When cubic CrNb₃ in Fm3̄m is calculated with LAK, the N(E) within ~0.4 eV of EF is 1.206 states/eV per atom.
When orthorhombic PbSi₄ in Imm2 is calculated with PET-OMAD-S (machine-learned potential), the E_form is 0.2 eV/atom.
We ran HSEsol on monoclinic Co₅Pt₂ (0 0 1) in C2/m (17.1 Å thick film) and found that its calculated Eg is 0.0 eV.
We ran MGGAC on a (110) slab of MgMnPtRh (ca. 9 Å thick) and found that its calculated Eg is 0.0 eV.